First-principles data

According to rMS-RPBEl, the (001) surface plane of IrSb2 [P21/c] (6.1-Å-thick slab) (remark: doubtful: it includes the strain energy of another functional's geometry) has a surface energy of 0.85 J/m2.